rev-vdW-DF2 predicts that SiH2F2* dissociation to SiHF2* + H* over Si-terminated HfSi(210) (lattice constants b < c < a) (remark: not checked against measurements) has a reaction energy (each species adsorbed separately) of 0.29 eV.

r2SCAN+rVV10//rev-vdW-DF2 predicts that the reaction Al(CH3CH(CH2)CH3)I* → AlI* + CH3CH(CH2)CH3* on Al/Cu-terminated η2-CuAl(001) (axes b < c < a) (remark: this method puts whole depositions too far uphill) has a reaction energy (each species adsorbed separately) of -0.08 eV.

optB88-vdW//rev-vdW-DF2 predicts that the reaction AlCl2F* → AlClF* + Cl* on Al-terminated D023-ZrAl3(110) (remark: this method puts whole depositions too far uphill) has a reaction energy (each species adsorbed separately) of 0.09 eV.

r2SCAN+rVV10//rev-vdW-DF2 predicts that Al(C2H5)_ads + H_ads → Al_ads + C2H6_ads on aluminum-terminated Ni2Al3(10-11) (remark: this method puts whole depositions too far uphill) has a reaction energy (each species adsorbed separately) of 0.24 eV.

RPBE//rev-vdW-DF2 predicts that the reaction AlH(CH3)2* → Al(CH3)2* + H* on Al-terminated θ-CuAl2(001) precovered with 1.1 iPr-amd per nm² (1.83 nm² cell, iPr-amd: N,N'-diisopropylacetamidinate) (remark: this method puts whole depositions too far uphill) has a reaction energy (each species adsorbed separately) of 0.25 eV.

r2SCAN+rVV10//rev-vdW-DF2 gives the reaction Hf(N(CH3)2)(NH2)(Cp)* + H* → Hf(NH2)(Cp)* + HN(CH3)2* on Hf/N-terminated HfN(100) (remark: this method puts whole depositions too far uphill) a reaction energy (each species adsorbed separately) of 1.10 eV.

r2SCAN+rVV10 gives the etch step (*O)2(*S)SiF + HF(g) + NH3(g) → (*O)(*S)SiF2 + *OH + NH3(g) (HF breaking the Si-O back bond, with NH3 as the proton's relay; S in place of one of the site's O neighbours) on α-cristobalite SiO2(101) with 4.9 single silanols per nm² (1.63 nm² cell) (remark: not checked against measurements) a reaction energy (from the separated reactants to the separated products) of -0.01 eV and a reaction energy (from the separated reactants to the separated products, at the best site found) of -0.34 eV.

r2SCAN+rVV10 gives the etch step F2(g) → F (on a further Si and a further Si) + F (on the site's neighbour Si), with the surface's Si-Si parted (the first reaction of F2 near the Si-Si back bond of (*Si)2(*SiH)SiH; biaxially strained by -2%) on (100) silicon with a 2×1 dimer reconstruction and every dimer atom singly H-terminated (simulation box with 1.14 nm² in-plane area) (remark: not checked against measurements) a reaction energy (from the separated reactants to the product) of -5.46 eV.

optB88-vdW//rev-vdW-DF2 predicts that the reaction CoCp2* + O* → Co(Cp)* + cyclo[CH(O)CHCHCHCH]* on Co(0001) (remark: this method puts whole depositions too far uphill) has a reaction energy (each species adsorbed separately) of -0.29 eV.

r2SCAN on r2SCAN+rVV10 geometries predicts that the reaction Al-O + HF → Al-F + H-O of one molecule with one Al-O bond in MgAl2O4 glass (at a representative 1.73 Å Al–O bond, attacked Al coordinated by 4 O, leaving O by 2 Al and 2 Mg at 118°, 127° and 130° to the bond) (remark: the same calculation in r2SCAN+rVV10 missed its lab check on reaction energies; a learned potential made the glass; other bonds change too; the search is unsure in glasses with a metal; the molecule falls apart with no barrier; the attacked bond doesn't fully break) has a reaction energy (from the free gas and the empty glass, negative if favourable) of -0.40 eV.

rev-vdW-DF2 predicts that CH3CHNCH3* → CH3CNCH3* + H* on Co/Si-terminated CoSi2(110) (remark: not checked against measurements) has a reaction energy (each species adsorbed separately) of -0.12 eV.

rev-vdW-DF2//r2SCAN+rVV10 predicts that the etch step NF3(g) → 3 F (each on 3 Ti) + N (on 3 Ti) (NF3 breaking its N-F bond) on bare TiN(111), ending in Ti (0.93 nm² cell) (remark: not checked against measurements; its electronic state is in doubt; r2SCAN+rVV10's magnetism here may be an artefact) has a reaction energy (from the separated reactants to the product) of -16.32 eV.

optB88-vdW//rev-vdW-DF2 predicts that the reaction Ni(CH2CHCH2)(Cp)* → Ni(Cp)* + CH2CHCH2* on Ni/Si-terminated NiSi(010) (axes b < a < c) (remark: this method puts whole depositions too far uphill) has a reaction energy (each species adsorbed separately) of -1.48 eV.

ωB97M-V//r2SCAN+rVV10 predicts that the ligand transfer O* + TiF4 → O-TiF3* + F*, which hands F to a top Al atom (originally bonded to 3 O) on bare a-Al2O3 (periodic surface cell, 1.11 nm² in area) (remark: not checked against measurements; includes a rearrangement of the surface; one patch of a glass that a learned potential made) has a reaction energy (from the separated reactants to the product) of -2.72 eV.

optB88-vdW//rev-vdW-DF2 predicts that Al–CH3CH(CH2)CH3 bond scission in Al(CH3CH(CH2)CH3)(Me-amd)* yielding Al(Me-amd)* + CH3CH(CH2)CH3* on RuAl(110) with Al/Ru termination (Me-amd: N,N'-dimethylacetamidinate) (remark: this method puts whole depositions too far uphill) has a reaction energy (each species adsorbed separately) of 0.11 eV.

PBE0-D3(BJ) on r2SCAN+rVV10 geometries gives the reaction Ga-O + H2O → Ga-OH + H-O of one molecule with one Ga-O bond in InGaZnO4 glass (at one 1.84 Å bond picked for a low transition state and for a low product, with the attacked Ga bonded to 4 O, and the leaving O to 2 Ga and 1 Zn at angles of 111° and 123° to the bond) (remark: the same calculation in r2SCAN+rVV10 missed its lab check on reaction energies; a learned potential made the glass; other bonds change too; the search is unsure in glasses with a metal; the molecule splits at another bond first; the attacked bond doesn't fully break) a reaction energy (from the free gas and the empty glass, negative if favourable) of -0.57 eV.